Computed values

α-cristobalite SiO2(101) with 4.9 single silanols per nm², band of the wag of NH2 bonded to Mo (mixed with the Mo-N stretch of NH2 bonded to Mo; one mode per cell) at the reacting site after the step O-MoCl4* + NH3 → O-MoCl3(NH2)* + HCl (earlier: MoCl5 binds at O-H and loses Cl as HCl), 1.6 nm² cell
functional: r²SCAN+rVV10
remark: the product may have lower forms; less sure, as it couples to atoms that were held
share of the assigned vibration in the band: 56 %